Simulation summary

DFT-r2SCAN run on Ca₂Hg₃CdO₆ (C2/m) finished: shear modulus = 15 GPa, Young's modulus = 42 GPa
r²SCAN+rVV10 run on Li2MgAl4Te8 (P-4) finished: net moment = 0.0 μB per atom